First-principles data

carbon on the oxygen site with added hydrogen near the interface of a-SiO₂ on a-InGaZnO₄, 2.5 Å into the a-InGaZnO₄ from interface 2 by r²SCAN (remark: one site in one model; one charge is only metastable; the glass itself may hold the carrier; includes a wider rearrangement of the stack; an unsure charge correction; the same calculation in HSE06 missed its lab check) -> (+3/+2) charge transition level above the VBM of amorphous InGaZnO₄ 2.05 eV